SiHBrI⁺ + F + 2e⁻ channel in electron ionization of gaseous SiHFBrI; CCSD(T)//ωB97X-D3(BJ) (remark: not checked against measurements); E_th (thermochemical, 0 K): 13.91 eV
a 6-atom Mo cluster on α-cristobalite SiO2(101) with 2.4 OSiMe3 and 2.4 OH per nm², lowest form found, unreacted with the surface; rev-vdW-DF2 (remark: the same calculation in r2SCAN+rVV10 missed its lab check; an atom lies within the surface; may include a change of the surface itself; includes the cost of raising sunken adatoms to the surface; rests on an intact structure that is metastable against reacting with the surface); energy gain per atom on clustering of isolated adatoms (positive if clustering is favorable): 3.44 eV; reaction energy for cluster(N) → cluster(N−1) + isolated adatom, all adsorbed: 4.68 eV
amorphous HfO2 with 6.7 OH per nm², Hf atom (bonded to 3 N and 5 C, and to O of the surface) of intact adsorbed HfCp(NMe2)3, coverage 0.84 per nm²; r2SCAN on r2SCAN+rVV10 geometries (remark: one small patch, and a learned potential made the glass; at best metastable, as a reacted form is lower; a bond of the surface opens); ground-state q_Bader(Hf): 2.38 e; Bader charge on Hf in the core-hole state, including the charge of the hole: 2.34 e; increase in the adsorbate's Bader electron population with the core hole (an overestimate of the charge transfer): 0.19
deposition of solid Mo from gaseous Mo(CO)6 and H2O2 by Mo(CO)6 + 3 H2O2 → Mo + 3 CO2 + 3 CO + 3 H2O, with all other species gaseous; ωB97M(2) with measured sublimation enthalpies (remark: the same calculation in ωB97M-V missed its lab check); Δ_rH(298 K): -9.11 eV
alpha-Si3N4 in P31c, K on Si's site, on the 6c site with 4 N neighbours at a mean 1.74 Å; DD-RSH-CAM; (0/-1) level relative to the valence band maximum: 1.97 eV; (0/-1) level's depth below the conduction band minimum: 5.28 eV
amorphous phase of In-Ga-Zn-O with 5:1:6 cation stoichiometry, O atom (bonded to 2 In and 2 Zn; 3.21 Å from the defect) at interstitial H (charge +1; as a hydroxyl; nearest metals Zn at 2.6 Å, Ga at 2.7 Å, Zn at 2.8 Å, Zn at 2.8 Å and In at 2.9 Å); r2SCAN (remark: such values missed their lab check; a learned potential made the glass); NQCC C_Q for ¹⁷O: 3.10 MHz; asymmetry parameter η of the electric field gradient tensor: 0.82
CC(O)C(O)O adsorbed on Cu(111); optB88-vdW//rev-vdW-DF2 (remark: the same calculation in rev-vdW-DF2 missed its lab check); formation energy w.r.t. CH4(g) + H2O(g) + H2(g): 6.96 eV
polar orthorhombic (Pca21) ZrO2 with Sn on 6.25% of the cation sites and uncompensated vacancies on 3.12% of the O sites, stress-free, one quasi-random Zr30Sn2O62 cell; r2SCAN (remark: not checked against measurements); mean static relative permittivity at constant strain: 26.8; direction-averaged optical permittivity: 5.20; static dielectric tensor component ε_11 at fixed strain, with 1 along the long axis a: 22.7; ε_22^S (static): 28.3; static dielectric constant along the polar c axis at fixed strain: 29.3
CH3Cl adsorbate on a Sc/Si-terminated ScSi(010) slab (bulk axes c < a < b); RPBE//rev-vdW-DF2 (remark: the same calculation in rev-vdW-DF2 missed its lab check; the program warned about an electronic state); E_ads (negative if bound): -0.15 eV; formation energy w.r.t. CH4(g) + HCl(g) + H2(g): 0.79 eV
the reaction CH2NH2* → CH2NH* + H* on Si-terminated tetragonal WSi2(112); harmonic transition-state theory on r2SCAN+rVV10//rev-vdW-DF2 (remark: the same calculation in rev-vdW-DF2 missed its lab check on barriers); 200 °C forward rate constant, log10(k/s⁻¹): 3.1; 300 °C forward rate constant, log10(k/s⁻¹): 4.8; 400 °C forward rate constant, log10(k/s⁻¹): 6.0; log10 of the backward rate constant in site⁻¹ s⁻¹ at 300 °C and unit coverages: 0.1
first intermediate in the aqueous cleavage of the Si-As bond of Si(OH)3-AsH2 (a cluster model of arsenic-doped silicon) by HF, 3 further explicit waters, etchant at 1 mol/L, associative path; at this point: adduct; B3LYP-D4/C-PCM; Si(central)–As(leaving) bond length: 2.397 Å; internuclear separation R(Si–F) of the new bond: 1.749 Å; new bond–leaving group bond angle: 88 deg
ZrCl4 adsorbed on the clean anatase TiO2(101) surface, adsorbed as the whole molecule, 0.86 per square nanometre; HSE06-D3//r2SCAN+rVV10 (remark: not checked against measurements); adsorption energy E_ads (negative = exothermic): -2.95 eV
wurtzite Al0.67Sc0.33N doped with O (6.25% of anion sites), charge-compensated by cation vacancies (2.08% of cation sites), cell and ions relaxed to zero stress, single Al31Sc16N45O3 SQS cell; r2SCAN+rVV10; longitudinal wave velocity along the c axis at constant electric displacement: 8.71 km/s
α-Al2O3, gold substituting for aluminum (AuAl), energetically preferred configuration in each charge state; HSE06 (remark: the supercell may bias an open shell's anisotropy; not checked against measurements); minimum eigenvalue of the elastic dipole tensor P(q = -1), electron chemical potential at the VBM (positive for a defect that expands the host): 13.3 eV; P_2 (principal elastic dipole components ordered P_1 ≤ P_2 ≤ P_3, positive = expansive), q = -1, E_F = E_VBM: 23.8 eV; largest principal value of the elastic dipole tensor in charge state -1 with the Fermi level at the VBM (positive for lattice expansion): 29.4 eV
amorphous phase of In-Ga-Zn-O with 1:1:2 cation stoichiometry, In atom (neighbours O at 2.06, 2.22, 2.26, 2.33, 2.52 and 2.55 Å; nearest metal Zn at 2.77 Å; 2.78 Å from the defect) with the most spin in its sphere at an O vacancy (charge +1; the missing O was bonded to 2 In and 2 Zn; nearest metals Zn at 1.7 Å, In at 2.3 Å, In at 2.8 Å, Zn at 3.1 Å and Ga at 3.1 Å); HSE06 on r2SCAN geometries (remark: not checked against measurements; a learned potential made the glass; it may ionize in a larger cell; this method's Ga and In couplings were 30 to 70% too small in two measured radicals; the isotropic part lacks core polarization; this form is never the stable one in HSE06); isotropic hyperfine constant A_iso of ¹¹⁵In: 2936 MHz; weakest principal hyperfine coupling to the indium-115 nucleus: 2883 MHz; intermediate-magnitude principal value of the ¹¹⁵In hyperfine tensor: 2887 MHz; principal value of A(¹¹⁵In) with the largest magnitude: 3039 MHz
the product complex of the gas-phase abstraction MoBr4 + CH3 → MoBr3 + CH3Br, quartet; r2SCAN-D4//ωB97X-D3(BJ) (remark: not checked against measurements); enthalpy relative to the separated reactants at 298 K: -12.8 kJ mol⁻¹
wurtzite GaN in P63mc, interstitial O, charge +1, 1 unpaired electron, no free-carrier scattering, 1e20 defects/cm³; PBEsol (partly with r2SCAN force constants) + T-matrix and Boltzmann transport (remark: the same calculation in r2SCAN missed its lab check on dopants that give free carriers; the defect's scattering is probably a little low; leaves out scattering by the defect's spin or reorientation; from a small supercell, whose images affect the defect strongly); average rate of phonon scattering by defects at 1 THz: 0.072 ns⁻¹; average rate of phonon scattering by defects at 1.5 THz: 0.45 ns⁻¹; average rate of phonon scattering by defects at 2 THz: 2.0 ns⁻¹; average rate of phonon scattering by defects at 3 THz: 36 ns⁻¹; average rate of phonon scattering by defects at 4 THz: 81 ns⁻¹; average rate of phonon scattering by defects at 6 THz: 46 ns⁻¹
amorphous phase of In-Ga-Zn-O with 2:3:1 cation stoichiometry, Ga atom (bonded to 4 O; 3.77 Å from the defect) at an O vacancy (charge 0; the missing O was bonded to 1 In and 2 Ga; nearest metals Ga at 1.4 Å, Ga at 1.7 Å, In at 2.3 Å, Ga at 3.5 Å and Zn at 3.6 Å); HSE06 on r2SCAN geometries (remark: such values missed their lab check; a learned potential made the glass); ⁷¹Ga C_Q: -9.0 MHz
oxygen interstitial (O_i) in amorphous In-Zn oxide with In:Zn = 1:3, at the position where it settles into a peroxide moiety at charge 0, one O threefold coordinated by Zn at 1.98, 2.04 and 2.42 Å, the other twofold at 1.98 and 2.04 Å; r2SCAN (remark: a learned potential made the glass; not checked against measurements, and a related check on crystals missed; a single hole may be bound too weakly; one site in one model); (0/-1) level's depth below the conduction band minimum: 0.04 eV; (-1/-2) level's depth below the conduction band minimum: 0.36 eV; (0/-1) level relative to the valence band maximum: 0.93 eV; (-1/-2) level relative to the valence band maximum: 0.61 eV
reaction H2* → 2 H* on Ni/Si-terminated NiSi(111) precovered with 5.2 H per nm², surface cell area 1.16 nm²; optB88-vdW//rev-vdW-DF2 (remark: not checked against measurements; the layer rearranges into a higher form than its reference, and a lower one may exist; the search may have missed a lower arrangement of the layer); reaction energy E_rxn, non-interacting separate adsorbates: 0.02 eV
Pd2Si in P-62m, Pd vacancy, site of multiplicity 3 and symmetry m2m, lowest such form found; RPBE + dilute-defect thermodynamics (remark: the same calculation in r2SCAN missed its lab check on diffusion in compounds; the crystal distorts easily, so it may depend on the cell); effective defect formation energy E_f,eff from the local Arrhenius slope of concentration at 300 °C, stoichiometric compound: 0.82 eV; apparent activation energy of defect formation at 300 °C for a 0.2 at.% Pd excess: 1.30 eV; apparent activation energy of defect formation at 300 °C for a 0.2 at.% Si excess: 0.55 eV
YAl3N4 in Cm, C on N's site, an ordered alloy, on the 2a site with 2 Al + 2 Y neighbours at a mean 1.99 Å; r2SCAN (remark: this charge state isn't settled); nearest-neighbour C–N distance, charge state +4: 1.20 Å; off-centre displacement of the C atom at charge +4: 2.34 Å; nearest-neighbour C–N distance, charge state +3: 1.21 Å; off-centre displacement of the C atom at charge +3: 2.34 Å; nearest-neighbour C–N distance, charge state +2: 1.45 Å; off-centre displacement of the C atom at charge +2: 0.85 Å
Ge(100)-(2×1), with one SH and one H on each dimer, and every SH on the same side of the row, recoil ejection of SH from the surface, kick along the outward normal to the group SH as a whole, which has 1 S-Ge bond to the surface and whose S lies 0.23 Å below the highest atom, 1.28 nm² cell at 0 K; r2SCAN+rVV10 on r2SCAN geometries (remark: the same calculation in r2SCAN missed its lab check on differences between elements' cohesive energies); frozen-geometry removal energy E_rem of neutral SH: 3.10 eV
amorphous phase of In-Ga-Zn-O with 1:4:1 cation stoichiometry, Ga atom (bonded to 5 O; 3.67 Å from the defect) at an O vacancy (charge 0; the missing O was bonded to 1 In and 2 Ga; nearest metals Ga at 1.3 Å, Ga at 1.7 Å, In at 2.5 Å, Ga at 3.1 Å and Ga at 3.4 Å); HSE06 on r2SCAN geometries (remark: such values missed their lab check; a learned potential made the glass); ⁷¹Ga C_Q: -18.2 MHz